At the PET-MAD-S 1.6+D3(BJ) (machine-learned potential) level, hexagonal La2O3 (P-3m1) (+1.5% shear strain between [1-100] and [0001]) shows a strain-induced change in total energy of 0.631 meV/atom and a stress in shear of 0.834 GPa. According to HSE06, cubic Fe₇InN₂ (Fm3̄m, No. 225) (+1.5% (001) biaxial strain) (remark: doubtful) has a strain-induced change in total energy of 3.211 meV/atom and an avg. in-plane stress (+ = tension) of 3.260 GPa. According to r2SCAN, La9Co2NiBi3 (P-3m1) (+2.4% uniaxial strain along [1-100]) has a strain-induced change in total energy of -2.273 meV/atom and a stress along the uniaxial loading direction (positive for tension) of -0.022 GPa. According to MACE-MPA-0 (machine-learned potential), orthorhombic Co₂Pd₂Cu₃ (Imm2, No. 44) (under uniaxial strain of +2% in the [100] direction) has a strain-induced change in total energy of 2.235 meV/atom and a stress along the uniaxial loading direction (positive for tension) of 2.701 GPa. At the r2SCAN level, Ge13SiC2 (Cm) (-3% uniaxial strain along [001]) shows a strain-induced change in total energy of 8.946 meV/atom and a stress along the uniaxial loading direction (positive for tension) of -4.985 GPa. According to PBEsol, tetragonal ordered Mg₀.₄Hg₀.₆Te (I4̄m2, No. 119) (+0.8% (001) biaxial strain) has a strain-induced change in total energy of 0.499 meV/atom and an avg. in-plane stress (+ = tension) of 0.292 GPa. At the PBEsol level, hexagonal strontium nickelate (SrNiO₃) (P6₃mc, No. 186) (-1.5% (112̄0) biaxial strain) shows a strain-induced change in total energy of 3.666 meV/atom and an avg. in-plane stress (+ = tension) of -3.046 GPa. According to PET-OMAD-S (machine-learned potential), CoIr3 (Pm-3m) (+2.4% biaxial strain in the (001) plane) has a strain-induced change in total energy of 27.46 meV/atom and an avg. in-plane stress (+ = tension) of 13.34 GPa.